DFT results

With hybrid DFT (HSE06), we obtain for MgHgZnTe₃ (space group Cm) a theoretical Eg of 1.64 eV.
With revTPSS, we obtain for Ti₂WB₂ (space group P4/mbm) a volume per atom of 11.4 Å³/atom.
With DFT (PBEsol), we obtain for NaLiH₆PtO₆ (space group P3) a CBM effective mass of 1.28 m_e.
With DFT (PBEsol), we obtain for NbZn₂Ga (space group P4/mmm) (remark: without LO-TO splitting) a highest-frequency Γ mode without LO–TO splitting of 254 cm^-1.
Calculations on ordered Zn₀.₇₅Cd₀.₂₅Te (space group Amm2) with HISS+SOC yield a theoretical min. direct gap of 2.102 eV.
With DFT (PBEsol), we obtain for KGaAsH (space group P3m1) (remark: doubtful) an average high-frequency dielectric constant of 8.365 and a mean long-wavelength refractive index of 2.892.
Calculations on alpha-Bi2O3 (space group P21/c) (+1.6% biaxial strain in the (001) plane, other dimensions held) with B3LYP yield a theoretical Eg of 3.85 eV. In experiments on unstrained Bi2O3 (α, monoclinic, P21/c), the band gap is 2.8 eV.
Calculations on RhCoP (space group F-43m) with DFT (PBEsol) yield a N(E) within ~0.2 eV of EF of 0.427 states/eV per atom, a mean magnitude of the group velocity on the Fermi surface of 6.244 10⁵ m/s, a G_VRH of 94.26 GPa, a Young's modulus E in the Hill approximation of 250.9 GPa, a C11 of 476.4 GPa and a C12 of 133.2 GPa.
Calculations on BaSr2CdTe4 (space group Cmmm) with DFT (PBEsol) (remark: doubtful) yield an average high-frequency dielectric constant of 8.112 and a mean long-wavelength refractive index of 2.848.
Calculations on LiAgPb₂Br₆ (space group R3) with DFT (r2SCAN) yield a CBM effective mass of 1.10 m_e.
With BEEF-vdW, we obtain for Hf4InB2P (space group P-6m2) a volume per atom of 17.7 Å³/atom.
Calculations on Ba6Sr2MgCa3 (space group Imm2) with DFT (r2SCAN) yield a formation energy from the elements of 0.03 eV per atom.